gas-phase dissociation 4-FC6H4NH2 → C6H6N (SMILES Nc1cc[c]cc1) + F, parent molecule: 4-fluoroaniline
functional: PBE0-D3(BJ)//ωB97X-D3(BJ)
remark: not checked against measurements
bond dissociation energy at 0 K: 5.36 eV

gas-phase dissociation IrCp(CO)(OH2) → IrCp(OH2) + CO
functional: r2SCAN-D4//ωB97X-D3(BJ)
remark: not checked against measurements; a ground state's spin is unsure
bond dissociation energy at 0 K: 3.14 eV

reaction PH$_2$Br(g) → PH$_2$(g) + Br(g)
functional: ωB97M-V//ωB97X-D3(BJ)
remark: not checked against measurements
bond dissociation energy at 0 K: 2.71 eV

the gas-phase dissociation Mo(O)H2 → Mo(O)H + H
functional: CCSD(T)//ωB97X-D3(BJ)
remark: not checked against measurements; some of this molecule's thresholds have a large triples correction
bond dissociation energy at 0 K: 2.97 eV

dissociation of gaseous RuH$_2$(CO)$_2$ into RuH$_2$(CO) and CO
functional: CCSD(T)//ωB97X-D3(BJ)
remark: not checked against measurements
bond dissociation energy at 0 K: 1.63 eV

gas-phase dissociation HfCl3(SMe) → HfCl3 + SMe
functional: PBE0-D3(BJ)//ωB97X-D3(BJ)
remark: not checked against measurements
bond dissociation energy at 0 K: 3.82 eV

gas-phase dissociation HfCl(OMe) → Hf(OMe) + Cl
functional: r2SCAN-D4//ωB97X-D3(BJ)
remark: not checked against measurements; the spin-orbit correction may lower a closed shell slightly too much
bond dissociation energy at 0 K: 5.27 eV

the gas-phase dissociation n-C4H10 → C2H5 + C2H5, parent molecule: butane
functional: CCSD(T)//ωB97X-D3(BJ)
remark: not checked against measurements
bond dissociation energy at 0 K: 3.70 eV

gas-phase dissociation Nb(NtBu)H3 → Nb(NtBu)H2 + H
functional: B2GP-PLYP-D3(BJ)//ωB97X-D3(BJ)
remark: not checked against measurements
bond dissociation energy at 0 K: 3.03 eV

gas-phase dissociation V(vinyl)Cl3 → VCl3 + C2H3
functional: PBE0-D3(BJ)//ωB97X-D3(BJ)
remark: not checked against measurements
bond dissociation energy at 0 K: 2.07 eV

the gas-phase dissociation guan → (CH3)2NCNCH(CH3)2 + NiPr, parent molecule: the neutral radical of the N,N'-diisopropyl-2-dimethylamidoguanidinato ligand
functional: r2SCAN-D4//ωB97X-D3(BJ)
remark: not checked against measurements
bond dissociation energy at 0 K: 3.14 eV

the gas-phase dissociation n-C3F7I → CF3CFCF2I + F, parent molecule: heptafluoro-1-iodopropane
functional: B2GP-PLYP-D3(BJ)//ωB97X-D3(BJ)
remark: not checked against measurements
bond dissociation energy at 0 K: 4.79 eV

reaction AsF$_3$(g) → AsF$_2$(g) + F(g)
functional: PBE0-D3(BJ)//ωB97X-D3(BJ)
remark: not checked against measurements
bond dissociation energy at 0 K: 4.83 eV

reaction BOCl(g) → BCl(g) + O(g)
functional: B2GP-PLYP-D3(BJ)//ωB97X-D3(BJ)
remark: not checked against measurements
bond dissociation energy at 0 K: 8.28 eV

the gas-phase dissociation InMe(iBu) → In(iBu) + CH3
functional: ωB97M-V//ωB97X-D3(BJ)
remark: not checked against measurements
bond dissociation energy at 0 K: 1.18 eV

the gas-phase dissociation Si(O)Me → SiMe + O
functional: r2SCAN-D4//ωB97X-D3(BJ)
remark: not checked against measurements
bond dissociation energy at 0 K: 6.32 eV

gas-phase dissociation GeMe2Cl → GeMe2 + Cl
functional: B2GP-PLYP-D3(BJ)//ωB97X-D3(BJ)
remark: not checked against measurements; a structure keeps a stray imaginary mode
bond dissociation energy at 0 K: 3.15 eV

reaction SnCl$_3$(NiPr$_2$)(g) → SnCl$_2$(NiPr$_2$)(g) + Cl(g)
functional: B2GP-PLYP-D3(BJ)//ωB97X-D3(BJ)
remark: not checked against measurements
bond dissociation energy at 0 K: 3.26 eV

the gas-phase dissociation SiF(OMe) → SiF + OCH3
functional: CCSD(T)//ωB97X-D3(BJ)
remark: not checked against measurements
bond dissociation energy at 0 K: 5.02 eV

gas-phase dissociation SnMe(CF3) → Sn(CF3) + CH3
functional: B2GP-PLYP-D3(BJ)//ωB97X-D3(BJ)
remark: not checked against measurements
bond dissociation energy at 0 K: 2.37 eV

the gas-phase dissociation Me2S2 → CH3SSCH2 + H, parent molecule: dimethyl disulfide
functional: B2GP-PLYP-D3(BJ)//ωB97X-D3(BJ)
remark: not checked against measurements
bond dissociation energy at 0 K: 3.97 eV

gas-phase dissociation MnMe(CO)2 → Mn(CO)2 + CH3
functional: PBE0-D3(BJ)//ωB97X-D3(BJ)
remark: not checked against measurements
bond dissociation energy at 0 K: 2.04 eV

the gas-phase dissociation NbF5(PH3) → NbF4(PH3) + F
functional: ωB97M-V//ωB97X-D3(BJ)
remark: not checked against measurements
bond dissociation energy at 0 K: 5.23 eV

gas-phase diatomic IrI dissociating to Ir + I
functional: B2GP-PLYP-D3(BJ)//ωB97X-D3(BJ)
remark: not checked against measurements; includes a large, rough spin-orbit shift
bond dissociation energy at 0 K: 2.61 eV